First-principles data

We ran r²SCAN+rVV10 on P-3m1 PtSe2(0001) on Pm-3m Ca3PN(110) (remark: this method failed a lab check: work of separation) and found that its work of separation is 0.84 J/m².
We ran r²SCAN+rVV10 on TaC(100)/FeP₂(010) (remark: this method failed a lab check: work of separation) and found that its work of separation is 1.48 J/m².